With PBEsol on HSE06 geometries, we obtain for Cl on C's site next to Ga on Si's site in 4H-SiC in P63mc (4H polytype, charge -1, spin 1/2, on the hexagonal site of C and the hexagonal site of Si, about C1 symmetry, nucleus: Si with 4 C at 1.88 to 1.89 Å and 1 Si at 2.64 Å, 2.64 Å from the atom with the most spin) (remark: the isotropic part lacks core polarization) an isotropic ²⁹Si hyperfine coupling a of -33.0 MHz and an axial ²⁹Si hyperfine coupling b (A∥ = a + 2b) of -1.24 MHz.
With DD-PBE0 on HSE06 geometries, we obtain for Ti_i in diamond cubic Si in Fd-3m, #227 (charge 0, spin 1, about C3v symmetry, nucleus: Si with 4 Si at 2.35 to 2.36 Å, 4.52 Å from the atom with the most spin, mean of 3 alike) (remark: the ground state is unsure; the isotropic part lacks core polarization) an isotropic ²⁹Si hyperfine coupling a of 6.14 MHz and an axial ²⁹Si hyperfine coupling b (A∥ = a + 2b) of -0.14 MHz.